Computed values

aqueous cleavage of the Si-C bond of SiF3-CH2F (a cluster model of a low-k film, as made or after a plasma) by water, extra explicit H2O: 3, medium: pure water, mechanism: associative | PBE0-D3(BJ)/SMD//B3LYP-D4 (remark: this method missed its lab check; the change with temperature is unreliable) | base-10 logarithm of the per-bond Eyring rate (s⁻¹) in neat water at 80 °C -7.1 | base-10 logarithm of the per-bond Eyring rate (s⁻¹) in neat water at 160 °C -4.9
the aqueous cleavage of the Si-Si bond of SiH2(OH)-SiH3 (a cluster model of silicon) by water (helped by NH3), 3 further explicit waters, etchant at 1 mol/L, associative path | LC-ωPBE-D3(BJ)/SMD//B3LYP-D4 (remark: this method missed its lab check; the change with temperature is unreliable) | base-10 logarithm of the per-bond Eyring rate in s⁻¹ at 80 °C and an etchant concentration of 1 mol L⁻¹ 1.4
OH⁻-mediated Ge–Si bond breaking with N(CH3)4⁺ participation in the SiGe model compound GeH(OH)2-SiH3 in water, associative mechanism, 3 additional explicit waters, preformed etchant complex at 1 mol/L | ωB97M-V/C-PCM//B3LYP-D4 (remark: this method missed its lab check; the change with temperature is unreliable; ωB97M-V's barriers for Ge and SiGe are far above those from measured etch rates) | log10(k_Eyring/s⁻¹) per bond at 80 °C with 1 mol/L pre-associated etchant 2.7
aqueous cleavage of the Si-H bond of Si(OSiH3)2(SiH3)-H (a cluster model of silicon's native oxide) by acid hydrolysis with H3O⁺, direct mechanism with no adduct intermediate, 3 additional explicit waters, etchant concentration 1 mol/L | r2SCAN-D4/SMD//B3LYP-D4 (remark: this method missed its lab check; the change with temperature is unreliable; probably too high, as the hydronium must stay beside the bond) | base-10 logarithm of the per-bond Eyring rate in s⁻¹ at 80 °C and an etchant concentration of 1 mol L⁻¹ -4.3 | base-10 logarithm of the per-bond Eyring rate in s⁻¹ at 160 °C and an etchant concentration of 1 mol L⁻¹ -2.9
F⁻ cleavage of the Si-O bond in Si(C6H5)(OH)2-OSiH3, a cluster model of a low-k film or silane monolayer, in aqueous solution, associative attack at 1 molar etchant, with 3 more water molecules included explicitly | LC-ωPBE-D3(BJ)/SMD//B3LYP-D4 (remark: this method missed its lab check; the change with temperature is unreliable) | base-10 logarithm of the per-bond Eyring rate in s⁻¹ at 80 °C and an etchant concentration of 1 mol L⁻¹ 1.1
the aqueous cleavage of the Si-O bond of Si(OH)2F-OSiH3 (a cluster model of SiO2) by F⁻, no further explicit waters, etchant at 1 mol/L, associative path | r2SCAN-D4/SMD//B3LYP-D4 (remark: this method missed its lab check; the change with temperature is unreliable; with so few waters the barrier may be far off) | base-10 logarithm of the per-bond Eyring rate in s⁻¹ at 80 °C and an etchant concentration of 1 mol L⁻¹ 3.4
the aqueous cleavage of the Si-O bond of Si(OH)3-OSi(OH)2F (a cluster model of SiO2) by OH⁻, 3 further explicit waters, etchant at 1 mol/L, associative path | LC-ωPBE-D3(BJ)/SMD//B3LYP-D4 (remark: this method missed its lab check; the change with temperature is unreliable) | base-10 logarithm of the per-bond Eyring rate in s⁻¹ at 80 °C and an etchant concentration of 1 mol L⁻¹ 2.7
aqueous reaction in which H2O2 oxidizes the germanium cluster model GeH(GeH3)(OH)-H at its Ge–H bond, 3 additional explicit water molecules, 1 M etchant, stepwise oxidation | LC-ωPBE-D3(BJ)/SMD//B3LYP-D4 (remark: this method missed its lab check; the change with temperature is unreliable; ωB97M-V's barriers for Ge and SiGe are far above those from measured etch rates) | base-10 logarithm of the per-bond Eyring rate in s⁻¹ at 80 °C and an etchant concentration of 1 mol L⁻¹ -14.6
reaction of SnF3-NHSn(OH)3 (a model cluster for the oxidized tin nitride surface) with H2O2 in water that breaks the Sn–N bond without O–O cleavage, extra explicit waters: 3, etchant: 1 M, path: new group binds to the metal first | ωB97M-V/C-PCM//B3LYP-D4 (remark: this method missed its lab check; the change with temperature is unreliable; the metal has fewer neighbors than in many solids, so may react far more easily than its film; the metal may hold too few waters; ωB97M-V's barriers on metals are below measured ones; forms with a further bridge, which can be much lower, were left out) | base-10 logarithm of the per-bond Eyring rate in s⁻¹ at 80 °C and an etchant concentration of 1 mol L⁻¹ 0.0
NH2O⁻-induced Si–Si cleavage of SiHF2-SiH3 in water (cluster model for Si), associative attack at 1 molar etchant, with 3 more water molecules included explicitly | PBE0-D3(BJ)/SMD//B3LYP-D4 (remark: this method missed its lab check; the change with temperature is unreliable) | base-10 logarithm of the per-bond Eyring rate in s⁻¹ at 80 °C and an etchant concentration of 1 mol L⁻¹ 5.2
breaking of the In-N bond in a cluster model of InN, In(NH2)2(NH3)-NHIn(NH2)2(NH3), on reaction with HCl in the aqueous phase, route starting with metal binding of the new group, in 1 M pre-associated etchant with 3 extra explicit solvent waters | PBE0-D3(BJ)/SMD//B3LYP-D4 (remark: this method missed its lab check; the change with temperature is unreliable; the metal has fewer neighbors than in many solids, so may react far more easily than its film; the metal may hold too few waters; ωB97M-V's barriers on metals are below measured ones; forms with a further bridge, which can be much lower, were left out) | log10(k_Eyring/s⁻¹) per bond at 80 °C with 1 mol/L pre-associated etchant 2.7
SiF3-SiH3 + HF + H3O⁺ (aqueous Si–Si cleavage, Si cluster model), associative mechanism, 3 additional explicit waters, preformed etchant complex at 1 mol/L | LC-ωPBE-D3(BJ)/SMD//B3LYP-D4 (remark: this method missed its lab check; the change with temperature is unreliable) | log10(k_Eyring/s⁻¹) per bond at 80 °C with 1 mol/L pre-associated etchant -11.9
aqueous Si-N scission with HF2⁻ as the etching species (SiF3-NHSi(CH3)3 cluster for SiCN), associative attack at 1 molar etchant, with 3 more water molecules included explicitly | ωB97M-V/C-PCM//B3LYP-D4 (remark: this method missed its lab check; the change with temperature is unreliable; ωB97M-V's Si-N barriers are far below those from measured etch rates) | base-10 logarithm of the per-bond Eyring rate in s⁻¹ at 80 °C and an etchant concentration of 1 mol L⁻¹ 6.1
F⁻ attack on the germanium model cluster Ge(GeH3)(OH)2-GeH3 with Ge–Ge bond rupture in aqueous solution, associative path, 1 extra explicit water, 1 M etchant | r2SCAN-D4/SMD//B3LYP-D4 (remark: this method missed its lab check; the change with temperature is unreliable; with so few waters the barrier may be far off; ωB97M-V's barriers for Ge and SiGe are far above those from measured etch rates) | base-10 logarithm of the per-bond Eyring rate in s⁻¹ at 80 °C and an etchant concentration of 1 mol L⁻¹ 2.5
aqueous-phase F⁻ attack that cleaves the Si–N bond of the SiN_x model cluster Si(NH2)3-NH2, associative attack at 1 molar etchant, with 2 more water molecules included explicitly | ωB97M-V/C-PCM//B3LYP-D4 (remark: this method missed its lab check; the change with temperature is unreliable; ωB97M-V's Si-N barriers are far below those from measured etch rates) | base-10 logarithm of the per-bond Eyring rate in s⁻¹ at 80 °C and an etchant concentration of 1 mol L⁻¹ 1.2
aqueous Si-N scission with OH⁻ as the etching species (Si(OH)3-N(CH3)SiH3 cluster for SiCN), associative attack at 1 molar etchant, with 3 more water molecules included explicitly | LC-ωPBE-D3(BJ)/SMD//B3LYP-D4 (remark: this method missed its lab check; the change with temperature is unreliable; ωB97M-V's Si-N barriers are far below those from measured etch rates) | base-10 logarithm of the per-bond Eyring rate in s⁻¹ at 80 °C and an etchant concentration of 1 mol L⁻¹ 3.2
the aqueous cleavage of the Si-N bond of Si(SiH3)2(NH2)-NHSiH3 (a cluster model of silicon-rich nitride) by HF, 3 further explicit waters, etchant at 1 mol/L, associative path | PBE0-D3(BJ)/SMD//B3LYP-D4 (remark: this method missed its lab check; the change with temperature is unreliable; probably overstates the barrier, as another protonated group would leave first; a lower path may exist; ωB97M-V's Si-N barriers are far below those from measured etch rates) | base-10 logarithm of the per-bond Eyring rate in s⁻¹ at 80 °C and an etchant concentration of 1 mol L⁻¹ 3.6
aqueous cleavage of the Si-O bond of Si(CH=CH2)(CH3)2-OSiH3 (a cluster model of a silylated oxide or low-k film) by F⁻, associative attack at 1 molar etchant, with 3 more water molecules included explicitly | LC-ωPBE-D3(BJ)/SMD//B3LYP-D4 (remark: this method missed its lab check; the change with temperature is unreliable) | base-10 logarithm of the per-bond Eyring rate in s⁻¹ at 80 °C and an etchant concentration of 1 mol L⁻¹ -2.6
aqueous cleavage of the Ge-O bond of Ge(GeH3)2(OH)-OGeH3 (a cluster model of germanium's native oxide) by H2O2 (keeping its O-O bond), associative attack at 1 molar etchant, with 3 more water molecules included explicitly | r2SCAN-D4/SMD//B3LYP-D4 (remark: this method missed its lab check; the change with temperature is unreliable) | base-10 logarithm of the per-bond Eyring rate in s⁻¹ at 80 °C and an etchant concentration of 1 mol L⁻¹ 0.9
aqueous Si-O scission with H2F3⁻ as the etching species (Si(OH)F2-OSi(OH)3 cluster for SiO2), associative attack at 1 molar etchant, with 3 more water molecules included explicitly | LC-ωPBE-D3(BJ)/SMD//B3LYP-D4 (remark: this method missed its lab check; the change with temperature is unreliable) | base-10 logarithm of the per-bond Eyring rate in s⁻¹ at 80 °C and an etchant concentration of 1 mol L⁻¹ 7.6
Si–Si bond scission by aqueous HF2⁻ in Si(SiH3)(SnH3)(OH)-SiH3 (SiGeSn cluster model), associative attack at 1 molar etchant, with 3 more water molecules included explicitly | ωB97M-V/C-PCM//B3LYP-D4 (remark: this method missed its lab check; the change with temperature is unreliable) | base-10 logarithm of the per-bond Eyring rate in s⁻¹ at 80 °C and an etchant concentration of 1 mol L⁻¹ 0.6
the aqueous oxidation of the Si-H bond of SiH2(NH2)-H (a cluster model of hydrogen-rich nitride or polysilazane) by peracetic acid, 3 further explicit waters, etchant at 1 mol/L, multistep oxidation | DLPNO-CCSD(T)/CBS//B3LYP-D4 plus ωB97M-V/SMD solvation (remark: this method missed its lab check; the change with temperature is unreliable; probably overstates the barrier, as another protonated group would leave first) | base-10 logarithm of the per-bond Eyring rate in s⁻¹ at 80 °C and an etchant concentration of 1 mol L⁻¹ 4.1
the aqueous oxidation of the Si-H bond of SiH(GeH3)(OH)-H (a cluster model of SiGe) by H2O2, 3 further explicit waters, etchant at 1 mol/L, multistep oxidation | ωB97M-V/C-PCM//B3LYP-D4 (remark: this method missed its lab check; the change with temperature is unreliable) | base-10 logarithm of the per-bond Eyring rate in s⁻¹ at 80 °C and an etchant concentration of 1 mol L⁻¹ -8.6
the aqueous oxidation of the Ge-Si bond of GeH(SiH3)2-SiH3 (a cluster model of SiGe) by H2SO5, 3 further explicit waters, etchant at 1 mol/L, its parts already together, one-step oxidation | ωB97M-V/C-PCM//B3LYP-D4 (remark: this method missed its lab check; the change with temperature is unreliable; probably too high, as this functional overestimates saddles with a long O-O bond; ωB97M-V's barriers for Ge and SiGe are far above those from measured etch rates) | log10(k_Eyring/s⁻¹) per bond at 80 °C with 1 mol/L pre-associated etchant -9.4 | log10(k_Eyring/s⁻¹) per bond at 130 °C with 1 mol/L pre-associated etchant -7.7